First-principles data

Task: estimate the DFT (r2SCAN) result for rhombohedral ordered Zn0.5Cd0.5TiO3 (R3, no. 146) (1:1 superlattice).
Answer: directional harmonic mean hole mass ⟨1/mh*⟩⁻¹ 1.756 m0

Task: estimate the DFT (PBEsol) result for triclinic LiCuSiS3 (P1, no. 1) (2:2 superlattice).
Answer: directional harmonic mean hole mass ⟨1/mh*⟩⁻¹ 0.855 m0

Task: estimate the r2SCAN-L result for orthorhombic TlRbLi2TeSe (Pmm2, no. 25) (3:3 superlattice).
Answer: directional harmonic mean hole mass ⟨1/mh*⟩⁻¹ 0.620 m0

Q: What does DFT (r2SCAN) give for ZnCd5SeSTe4 (P3m1) (1 + 1 superlattice)?
A: The directional harmonic mean hole mass ⟨1/mh*⟩⁻¹ is 0.285 m0.

Task: estimate the hybrid DFT (HSE06) result for monoclinic AgAlGaS3Br (Pm, no. 6) (2:2 superlattice).
Answer: directional harmonic mean hole mass ⟨1/mh*⟩⁻¹ 0.949 m0

Task: estimate the optB88-vdW result for SiGeS4 (I-4) (1 + 1 superlattice) (remark: doubtful: it relaxed to a cell whose proportions differ from the given one's by over 8%).
Answer: directional harmonic mean hole mass ⟨1/mh*⟩⁻¹ 1.181 m0, GH 19.75 GPa, VRH-averaged elastic modulus E 48.64 GPa, maximum phonon frequency at Γ (simulation cell) 503.8 cm^-1, Poisson's ratio (Voigt–Reuss–Hill average) 0.231 and longitudinal wave velocity of the polycrystalline aggregate 4.515 km/s

Task: estimate the DFT (PBEsol) result for trigonal GdLuO3 (P3m1, no. 156) (1:1 superlattice).
Answer: directional harmonic mean hole mass ⟨1/mh*⟩⁻¹ 0.938 m0 and highest spin magnetic moment among all atomic sites 6.772 Bohr magnetons

Task: estimate the GAM result for tetragonal BaSrOTe (P4/nmm, no. 129) (1:1 superlattice).
Answer: directional harmonic mean hole mass ⟨1/mh*⟩⁻¹ 0.555 m0